DFT results

According to RPBE, the (110) surface of L10 MnPd (P4/mmm) (remark: on (110), next to Mn and Pd) has a dissociative adsorption barrier of gas-phase CO<sub>2</sub> (RPBE) of 0.85 eV and a transition-state energy E<sub>TS</sub> for dissociative adsorption of CO<sub>2</sub> with the RPBE functional of 0.85 eV. According to RPBE, the lacunar spinel GaNb<sub>4</sub>Se<sub>8</sub>(100) surface (remark: on (100), nearest to Nb) has a dissociative adsorption barrier of gas-phase CO<sub>2</sub> (RPBE) of 1.43 eV, a transition-state energy E<sub>TS</sub> for dissociative adsorption of CO<sub>2</sub> with the RPBE functional of 1.43 eV and a final-state energy E<sub>FS</sub> for CO<sub>2</sub> dissociation (adjacent fragments, RPBE) of -0.21 eV. At the RPBE level, the monoclinic Ga<sub>2</sub>Ge<sub>3</sub>MgNi<sub>8</sub>Zn<sub>10</sub>(001) surface (Cm, no. 8) (remark: on the MgNi2 side of (001), C next to Ni, O to Mg and Ni) shows a dissociative adsorption barrier of gas-phase CO<sub>2</sub> (RPBE) of 0.69 eV.